Formula  Space group  Theory  no(589 nm)  Index of refraction along c at a wavelength of 589 nm
tetragonal GaCrIrO6  P42nm  r2SCAN+U shifted to the HSE06 gap  1.15  1.94